DFT results

crystal; space group; system; theory; remark; result
solution-phase equilibrium [Ge(C₆H₅O₇)(OH)₂(H₂O)]⁻ ⇄ [Ge(C₆H₄O₇)(OH)₂(H₂O)]²⁻ + H⁺ (solvent: water); -; ligand, in any protonation state: citrate; ωB97M-V/SMD//B3LYP-D4 with 12 explicit outer waters; "this method missed its lab check; the method's mean absolute error on like measurements is 1.6 log units"; "pKa at 25 °C 6.3; standard Gibbs energy of reaction at 25 °C 35.8 kJ/mol"
silicon dangling bond back-bonded to three silicon atoms near the interface of SiO₂ with Si(001) (model #3); -; 0.8 Å into the Si from interface 2, total charge -1, reaction: Si-H + H in a bond of the channel → bare Si + H2; HISS; "one path at one site in one model; the bonds that change differ from those named; the reactants have a lower arrangement; the same calculation in HSE06 missed its lab check"; energy of the initial state relative to the neutral dangling bond alone, H2 in the gas and an electron at the conduction edge of Si 0.11 eV
gas-phase reaction Al(CH3CH(CH2)CH3)2(iPr-amd) → AlH(CH3CH(CH2)CH3)(iPr-amd) + CH3C(CH2)CH3; -; iPr-amd: N,N'-diisopropylacetamidinate; transition-state theory on ωB97M(2)//PBE0-D3(BJ) with Lindemann falloff; the same calculation in ωB97M-V missed its lab check on main-group rates; log10 of the rate constant in s⁻¹ (300 °C, in 100 Pa of N2) -4.8
ReAl₆; Cmcm, No. 63; aluminum-site vacancy (VAl), 8-fold Wyckoff position with ..m symmetry; r²SCAN + dilute-defect thermodynamics with r²SCAN vibrations; this method missed its lab check on diffusion in compounds; "log10 of the equilibrium concentration per lattice site at 400 °C (stoichiometric crystal) -17.3; log10 of the equilibrium concentration per lattice site at 400 °C (0.2 at.% excess Al) -18.5; log10 of the equilibrium concentration per lattice site at 400 °C (0.2 at.% excess Re) -15.9"
Si(100)-(2×1), with one H on each dimer atom; -; reaction Si-H* + RuCpEt(CO)2 → Si-Et* + RuH(C5H5)(CO)2 (RuCpEt(CO)2 = dicarbonyl(cyclopentadienyl)(ethyl)ruthenium), 1.18 nm² cell; HSE06-D3(BJ)//r²SCAN+rVV10; not checked against measurements; "reaction energy (from the separated reactants to the adsorbed products) -1.43 eV; reaction energy (from the separated reactants to the separated products) -0.87 eV; desorption energy of the gaseous product 0.56 eV"
freestanding (010)-oriented Hf₀.₅Zr₀.₅O₂ thin film 6 cation layers thick, cut from the ferroelectric orthorhombic Pca2_1 phase; -; [001] polar axis, Hf and Zr on alternating atomic planes, NH₃ adsorbed on both surfaces at 2 per 27 Å² each; HSE06 on r²SCAN+rVV10 geometries; "this method missed its lab check; sensitive to the arrangement of H; the k-mesh can miss a band edge"; ionisation energy (from the bulk band edge, mean of both faces) 5.19 eV
C₆H₆* → c-[CCHCHCHCHCH]* + H* step on the Ir(111) slab; -; -; optB88-vdW//rev-vdW-DF2; the same calculation in rev-vdW-DF2 missed its lab check; "activation barrier from the adsorbed reactant 1.29 eV; energy of the transition state relative to the gas-phase reactant -0.75 eV"
hydroxylated monoclinic HfO₂(1̄11) with terminal OH, bridging OH and H₂O densities of 2.3, 2.3 and 2.3 nm⁻² respectively; -; band of the O-H stretch of hydrogen-bonded OH2 bonded to Hf (3 modes per cell), in-plane cell area of 1.3 nm²; r²SCAN+rVV10; not checked against measurements; infrared intensity (per cell, field normal to the surface) 13 km/mol
Si + Cr system (two neutral atoms in free space); -; head-on impact, CM-frame energies, lowest electronic state obtained; scalar-relativistic PBE0; not checked against measurements; "distance of closest approach (at 1000 eV) 0.4429 Å; distance of closest approach (at 3000 eV) 0.2914 Å"
amorphous SiO₂ surface with a coverage of 4.1 OH/nm²; -; "etch step (*O)SiCl3 + HF(g) → *OH + SiCl3F(g) (HF breaking the last Si-O back bond; once the site has reacted with 2 HCl), at the Si atom initially bonded to one O (1.61 Å) and three Cl (2.01, 2.03, 2.04 Å), 1.61 Å bond cleaved, 1.45 nm² surface cell"; HSE06-D3(BJ)//r²SCAN+rVV10; "not checked against measurements; a better way to the gas may need less; one patch of a glass that a learned potential made; one site of one small amorphous model; the surface is metastable, as it has a lower form"; desorption energy of the gaseous product 0.34 eV
stack of 4 MoS₂ monolayers arranged as AbA CaC AcA CaC; -; atomic planes listed from the bottom, A/B/C for anions and a/b/c for cations; DFT-LDA; "not checked against measurements; the LDA lacks long-range dispersion"; interlayer binding energy (per interface) 12.81 meV/Å²
clean Cu(111); -; "reaction Ru(EtCp)2 → C14H17Ru* + H* (by C-H scission; Ru(EtCp)2 = bis(ethylcyclopentadienyl)ruthenium) at a full inhibitor layer of 1-hexyne (bound by BuCCH → C6H9* + ½ H2; 6.1 per nm²), less one molecule per cell,, A = 1.48 nm² per cell"; r²SCAN+rVV10; "not checked against measurements; the inhibitors move aside, over an unknown barrier"; "transition-state energy (relative to the separated reactants) 1.66 eV; activation barrier (from the adsorbed state) 2.39 eV; shift of the transition-state energy by the inhibitor (inhibited less uninhibited surface, each at its best site) 1.70 eV; reaction energy (from the separated reactants to the adsorbed products) 0.89 eV"
Nb4N3; I4/mmm; Al on N's site, the lowest of the inequivalent sites, rich limits set by the pure elements or spontaneous vacancies, ignoring other compounds; RPBE on r²SCAN geometries; not checked against measurements; "solution energy (Nb-rich, Al from bulk Al) 4.71 eV; solution energy (N-rich, Al from bulk Al) 6.54 eV"
In-Zn-O in the amorphous phase (In:Zn at. ratio 1:5); -; "O atom (neighbours Zn at 1.98 Å (which has 3 O), Zn at 2.01 Å (4 O), In at 2.11 Å (4 O), Zn at 2.14 Å (5 O); 2.71 Å from the defect) at an O vacancy (charge +1; the missing O was bonded to 1 In and 4 Zn; nearest metals Zn at 2.0 Å, Zn at 2.0 Å, Zn at 2.0 Å, In at 2.5 Å and Zn at 2.7 Å)"; r²SCAN; "a learned potential made the glass; it may ionize in a larger cell; this form is never the stable one in HSE06"; "net s spin on the atom (in its PAW sphere) 0.002 electrons; net p spin on the atom (in its PAW sphere) 0.034 electrons"
the reaction Ru(C6H6)(chd)(g) → Ru(s) + 17/2 C(s) + 7/2 CH4(g); -; chd: 1,3-cyclohexadiene; optB88-vdW//rev-vdW-DF2; this method missed its lab check, putting depositions too far uphill; "electronic reaction energy -5.54 eV; reaction free energy with each gas at 1 bar (200 °C) -7.15 eV; reaction free energy with each gas at 1 bar (300 °C) -7.45 eV; reaction free energy with each gas at 1 bar (400 °C) -7.73 eV"
N₂_ad → 2 N_ad on Mo(321); -; -; harmonic transition-state theory on rev-vdW-DF2; this method missed its lab check on barriers; "log10 of the forward rate constant in s⁻¹ (200 °C) 11.0; log10 of the forward rate constant in s⁻¹ (300 °C) 11.4; log10 of the forward rate constant in s⁻¹ (400 °C) 11.7; log10 of the backward rate constant in s⁻¹ (300 °C, per site at unit coverages) -2.0; log10 of the reaction probability per collision from the gas (300 °C) 0.0"
an isolated pair of neutral O and Fe atoms; -; lowest electronic state found, relative to the separate atoms; scalar-relativistic ωB97M-V; not checked against measurements; "interaction energy (0.4 Å apart) 849.1 eV; interaction energy (0.45 Å apart) 600.3 eV; interaction energy (0.5 Å apart) 420.4 eV; interaction energy (0.6 Å apart) 212.4 eV; interaction energy (0.7 Å apart) 112.7 eV; interaction energy (0.8 Å apart) 62.41 eV"
wurtzite AlN with B on 16.7% of the cation sites, with the dopants filling adjacent basal planes in turn; -; stress-free, Al40B8N48 cell; r²SCAN+rVV10; not checked against measurements; "lattice constant a 3.077 Å; lattice constant c 4.820 Å"
low-k organosilicate glass (SiCOH) with a 1:3 CH3:Si ratio (Si₃₀C₁₀O₅₅H₃₀ supercell); -; one He atom, deepest energy well in a single cell, centered 2.77 Å from the closest atom of the undisturbed matrix, with a closest contact of 2.79 Å between He and H; r²SCAN+rVV10; "not checked against measurements; the glass is a bond-switching model"; "solution energy (from the free gas, negative if bound) -0.03 eV; zero-point correction to the solution energy 0.01 eV"
amorphous InGaZnO₄ with a low mass density of 5.53 g cm⁻³; -; O atom (neighbours Ga at 1.84 Å (which has 4 O), Zn at 2.05 Å (4 O), Zn at 2.14 Å (4 O), Zn at 2.21 Å (5 O)), defect-free, melt-quenched sample 5; r²SCAN ΔSCF; "not checked against measurements; a learned potential made the glass"; core-level O 1s binding-energy shift (relative to its element's mean in the defect-free film) -0.05 eV
gas-phase bond cleavage in TiF₂(OH)⁻ yielding TiF(OH) + F⁻; -; -; ωB97M-V//ωB97X-D3(BJ); not checked against measurements; dissociation energy at 0 K 3.69 eV
tmm adsorbed on Al-terminated θ-CuAl2(001); -; tmm: trimethylenemethane; rev-vdW-DF2; -; "shortest bond from adsorbate C to surface Al 2.07 Å; longest C-C bond length within the adsorbate 1.45 Å"
V + Ga system (two neutral atoms in free space); -; zero of energy at infinitely separated atoms, lowest electronic state obtained; scalar-relativistic ωB97M-V; not checked against measurements; "interaction energy (0.25 Å apart) 7732.3 eV; interaction energy (0.3 Å apart) 5008.2 eV; interaction energy (0.35 Å apart) 3430.9 eV; interaction energy (0.4 Å apart) 2445.0 eV; interaction energy (0.45 Å apart) 1701.2 eV; interaction energy (0.5 Å apart) 1200.7 eV"
gas-phase reaction BaCp2 + H2O → BaCp(OH) + CpH; -; -; transition-state theory on PBE0-D3(BJ); "not checked against measurements; the saddle lies below the separated products; the barrier from the reactants' complex may be much higher"; "log10 of the rate per molecule in s⁻¹ under 100 Pa of the co-reactant (200 °C) 0.0; log10 of the rate per molecule in s⁻¹ under 100 Pa of the co-reactant (300 °C) 0.5; log10 of the rate per molecule in s⁻¹ under 100 Pa of the co-reactant (400 °C) 0.8"